{"formula": "Sc₄SiPS₂", "sg": "Fmmm", "xc": "optB88-vdW", "density of states within about 0.4 eV of the Fermi level [states/eV per atom]": 0.287}
{"formula": "Sr₂Mg₂ZnAu₃Al₄", "sg": "Cm", "case": "on the lattice of Sr2Mg2ZnAu3Ga4", "xc": "MS-B86bl", "remark": "doubtful", "density of states within about 0.4 eV of the Fermi level [states/eV per atom]": 0.352}
{"formula": "ScNi₃Ga₂", "sg": "P6₃/mmc", "xc": "r2SCAN", "density of states within about 0.4 eV of the Fermi level [states/eV per atom]": 0.465}
{"formula": "Hf₃C₂Sb", "sg": "P6₃/mmc", "case": "+1.5% biaxial strain in the (0001) plane", "xc": "PBEsol", "density of states within about 0.4 eV of the Fermi level [states/eV per atom]": 0.350, "energy relative to the unstrained cell [meV/atom]": 7.158, "mean in-plane stress, positive in tension [GPa]": 4.921}
{"formula": "Ti₃TaAl₂N₂", "sg": "P3̄m1", "case": "P-3m1 order with 0% unlike pairs", "xc": "TM", "density of states within about 0.4 eV of the Fermi level [states/eV per atom]": 0.381}
{"formula": "MgCo₂AsP", "sg": "Fmm2", "case": "Fmm2 order", "xc": "LDA", "density of states within about 0.4 eV of the Fermi level [states/eV per atom]": 0.667, "largest spin moment on one atom [μB]": 0.000}
{"formula": "V2PdAuS4", "sg": "P312", "case": "+0.5% uniaxial strain along [0001]", "xc": "PBEsol", "density of states within about 0.4 eV of the Fermi level [states/eV per atom]": 0.438, "energy relative to the unstrained cell [meV/atom]": 0.422, "uniaxial stress, positive in tension [GPa]": 1.901}
{"formula": "Ti₄Mn₂Ir₄NiPtAl₄", "sg": "I4̄2m", "xc": "AM05", "density of states within about 0.4 eV of the Fermi level [states/eV per atom]": 0.372}
{"formula": "Cr₂TaMoC₄", "sg": "Pmm2", "case": "Pmm2 order with 22% unlike pairs", "xc": "PBEsol", "density of states within about 0.4 eV of the Fermi level [states/eV per atom]": 0.490, "energy relative to the Pmm2 order with 44% unlike pairs [meV/atom]": -10.92}
{"formula": "Hf₃Nb₃N₄O₆", "sg": "Amm2", "xc": "MS-B86bl", "remark": "doubtful: the average over energy may be far from the value at the Fermi level itself, and can even change the other way", "density of states within about 0.4 eV of the Fermi level [states/eV per atom]": 0.267}
{"formula": "Si₄Ge₇C₅", "sg": "Pm", "xc": "vdW-DF-C09", "density of states within about 0.4 eV of the Fermi level [states/eV per atom]": 0.208}
{"formula": "HoSe", "sg": "I4/mmm", "case": "+2% uniaxial strain along [100]", "xc": "PBEsol", "remark": "doubtful", "density of states within about 0.4 eV of the Fermi level [states/eV per atom]": 2.607, "energy relative to the unstrained cell [meV/atom]": 15.37, "uniaxial stress, positive in tension [GPa]": 1.753}
{"formula": "Sc₃Ag₃VTe₈", "sg": "R3̄m", "case": "at 1.5 GPa", "xc": "PBEsol", "density of states within about 0.4 eV of the Fermi level [states/eV per atom]": 0.408, "spin polarisation near the Fermi level [%]": 48.55, "largest spin moment on one atom [μB]": 1.787}
{"formula": "CoPt₂Ni₉", "sg": "P4/mmm", "case": "+1.6% uniaxial strain along [100]", "xc": "PBEsol", "density of states within about 0.4 eV of the Fermi level [states/eV per atom]": 1.453, "spin polarisation near the Fermi level [%]": -56.94, "largest spin moment on one atom [μB]": 1.796, "energy relative to the unstrained cell [meV/atom]": 1.513, "uniaxial stress, positive in tension [GPa]": 2.852}
{"formula": "TaTiW₂Mo₂", "sg": "I4/mmm", "xc": "LDA", "density of states within about 0.4 eV of the Fermi level [states/eV per atom]": 0.742}
{"formula": "ordered CuS₀.₅Te₀.₅", "sg": "R3m", "xc": "SG4", "density of states within about 0.4 eV of the Fermi level [states/eV per atom]": 0.734}
{"formula": "SrCu₂S₄", "sg": "I4₁/a", "xc": "PBEsol", "density of states within about 0.4 eV of the Fermi level [states/eV per atom]": 0.366}
{"formula": "Zr₆TiV₃Ag₂", "sg": "Cmcm", "xc": "r2SCAN", "remark": "not the ground state; doubtful", "density of states within about 0.4 eV of the Fermi level [states/eV per atom]": 0.842, "spin polarisation near the Fermi level [%]": -24.77, "largest spin moment on one atom [μB]": 2.332, "energy relative to the I4mm order [meV/atom]": 6.776}
{"formula": "In5GaS8", "sg": "I-4", "xc": "WC", "density of states within about 0.4 eV of the Fermi level [states/eV per atom]": 0.254}
{"formula": "Pb4Fe3O8Cl", "sg": "P4/mmm", "case": "at 12 GPa", "xc": "WC", "remark": "doubtful: the average over energy may be far from the value at the Fermi level itself, and can even change the other way", "density of states within about 0.4 eV of the Fermi level [states/eV per atom]": 0.376}
{"formula": "ZrSeTe", "sg": "Cm", "xc": "TM", "density of states within about 0.4 eV of the Fermi level [states/eV per atom]": 0.202}
{"formula": "TiReTe₄", "sg": "Pmmn", "xc": "rev-vdW-DF2", "density of states within about 0.4 eV of the Fermi level [states/eV per atom]": 0.525}
{"formula": "CuClI", "sg": "P1̄", "case": "P-1 order with 62% unlike pairs", "xc": "r2SCAN", "density of states within about 0.4 eV of the Fermi level [states/eV per atom]": 0.519}
{"formula": "Ni₃GeS₄", "sg": "Pc", "xc": "LDA", "density of states within about 0.4 eV of the Fermi level [states/eV per atom]": 0.646}